Calculated properties

An O atom (bonded to 3 In and 1 Zn; to 2 In and 2 Zn without the defect; 3.58 Å from the defect) at an O vacancy with one H 4.2 Å away (charge +1; as H on metal; the missing O was bonded to 3 In and 1 Zn; the metals nearest to the vacant site are In at 2.0 Å, In at 2.3 Å, In at 2.5 Å, Zn at 2.6 Å and Zn at 2.6 Å) in amorphous indium zinc oxide with an atomic In:Zn ratio of 1:1 was studied in DFT-r2SCAN (remark: not checked against measurements; a learned potential made the glass; without the cell's charged background, about 0.2 eV higher per unit of positive charge; with the core hole its sign may differ), where its O 1s binding energy shift without final-state effects, relative to the O average in the defect-free film equals 0.10 eV and its O 1s binding energy shift without final-state effects, relative to the same atom in the absence of the defect equals -0.24 eV. wurtzite ZnS with Cd on 50% of the cation sites (stress-free, one quasi-random Zn24Cd24S48 cell) was studied in DFT (LDA) (remark: not checked against measurements), where its kt² equals 1.1 %. Within G0W0@ωB97X-D3(BJ)//ωB97X-D3(BJ), gaseous CF3SF5 (name: trifluoromethylsulfur pentafluoride) is found to have an ionisation energy of occupied level 1, counted from the highest, degenerate levels grouped of 14.1 eV, an ionisation energy of occupied level 2, counted from the highest, degenerate levels grouped of 15.8 eV, an ionisation energy of occupied level 3, counted from the highest, degenerate levels grouped of 16.5 eV, an ionisation energy of occupied level 4, counted from the highest, degenerate levels grouped of 16.9 eV, an ionisation energy of occupied level 5, counted from the highest, degenerate levels grouped of 18.0 eV and an ionisation energy of occupied level 6, counted from the highest, degenerate levels grouped of 18.9 eV. Within HSE06 on r²SCAN geometries, an O atom (bonded to 2 In and 2 Zn; 3.47 Å from the defect) at an O vacancy holding one H (charge +1; as H on metal; the missing O was bonded to 2 In, 1 Ga and 1 Zn; nearest metals Ga at 1.7 Å, In at 2.2 Å, In at 2.5 Å, Zn at 2.5 Å and Ga at 3.2 Å) in amorphous In-Ga-Zn oxide (In:Ga:Zn = 2:1:3) (remark: such values missed their lab check; a learned potential made the glass) is found to have a ¹⁷O quadrupolar coupling constant C_Q of -2.62 MHz. One impact of a neutral 25 eV Ar atom on low-quartz SiO2(0001) with 9.7 geminal silanols per square nanometre, in which 6.3 OH per square nanometre have been exchanged for F (incident along the normal, aimed at a point 0.1 Å from the highest Si atom, on a line that passes 1.10 Å from F 0.1 Å above the top and 1.50 Å from O 0.4 Å below the top, slab at 0 K) was studied in r²SCAN molecular dynamics (remark: not checked against measurements; the total energy wasn't well conserved; one trajectory, not a mean), where its kinetic energy E_k of Ar after scattering from the surface equals 1.14 eV and its final-to-initial energy ratio of scattered Ar equals 4.6 %. A vacancy on the N sublattice of hexagonal InN (charge +1, defect conc. 1E20 cm-3, w/o free-carrier scattering) was studied in r²SCAN + T-matrix and Boltzmann transport (remark: this method missed its lab check on dopants that give free carriers; the defect's scattering is probably a little low; a lower structure may have been missed; this charge state may not be the stable one), where its average phonon-defect scattering rate at 0.5 THz equals 0.049 ns⁻¹, its average phonon-defect scattering rate at 1 THz equals 1.4 ns⁻¹, its average phonon-defect scattering rate at 1.5 THz equals 100 ns⁻¹, its average phonon-defect scattering rate at 2 THz equals 79 ns⁻¹, its average phonon-defect scattering rate at 3 THz equals 56 ns⁻¹ and its average phonon-defect scattering rate at 4 THz equals 62 ns⁻¹. Within HSE06 on r²SCAN geometries, an O atom (neighbours In at 2.14 Å (which has 6 O), In at 2.16 Å (6 O), In at 2.17 Å (5 O), In at 2.21 Å (5 O); 3.04 Å from the defect) at an O vacancy (charge 0; the missing O was bonded to 3 In; nearest metals In at 2.3 Å, In at 2.3 Å, In at 2.4 Å, In at 2.8 Å and In at 3.2 Å) in amorphous indium zinc oxide with an atomic In:Zn ratio of 5:1 (remark: such values missed their lab check; a learned potential made the glass) is found to have a ¹⁷O quadrupolar coupling constant C_Q of 1.15 MHz and a η_Q of 0.79. Within TASK, an In vacancy close to the interface between Al2O3 and the In-terminated InP(001) surface (depth 1.2 Å into InP from interface 1 (top cation-terminated InP(001)/Al2O3 interface), bonded to 2 O and 2 P) (remark: one site in one model; a metastable level in HSE06; the defect moves or rebonds away from this site; includes a wider rearrangement of the stack; not converged with the cell's size; the same calculation in HSE06 missed its lab check) is found to have a thermodynamic charge transition level ε(+1/0) referenced to the InP valence band maximum of 1.09 eV. Within rev-vdW-DF2, the dissociation of adsorbed Si2Cl6 into adsorbed SiCl2SiCl3 and Cl on the Si-terminated C54-TiSi2(111) surface precovered with 1.7 C6H6/nm² (surface cell area 1.82 nm²) (remark: this method missed its lab check on clean surfaces' barriers; the clean surface's cell may differ in width; it binds differently on the clean surface) is found to have a change in apparent activation energy relative to the clean surface, both measured from the gas phase of -0.32 eV. An Er_Zr center in t-ZrO2 was studied in DFT-HSE06 (remark: the host's gap may be too narrow; not checked against measurements; 4f levels left out), where its (+1/-1) level relative to the valence band maximum equals 1.52 eV and its (+1/-1) level's depth below the conduction band minimum equals 4.18 eV. Within harmonic transition-state theory on rev-vdW-DF2, Mo(111): BH2OC(CH3)(CHC(CH3)(O))* -> BHOC(CH3)(CHC(CH3)(O))* + H* (remark: this method missed its lab check on barriers; a lower, chelated state may have been missed) is found to have a lg(k_fwd/s⁻¹) at 200 °C of 13.0, a lg(k_fwd/s⁻¹) at 300 °C of 13.1 and a lg(k_fwd/s⁻¹) at 400 °C of 13.1. Within r²SCAN+rVV10, single Br atom on free-standing 1L h-BN with a 5-7-7-5 Stone–Wales defect (penetration transition state, optimized defect has two distinct faces, one denoted upper) (remark: bonds of the sheet break open; new bonds form within the sheet; the guest pulls one of the sheet's atoms from its place; the atom heals the defect) is found to have a height h relative to the sheet's mid-plane (positive above) of -0.07 angstrom, a Bader charge q on the Br atom of -0.66 e, an on-site magnetic moment of Br within the PAW radius of 0.00 μB, a distance from the guest Br to the nearest B atom in the sheet of 1.85 angstrom, a largest sheet-atom displacement of 3.27 angstrom and an energy cost of deforming the sheet of 5.55 eV.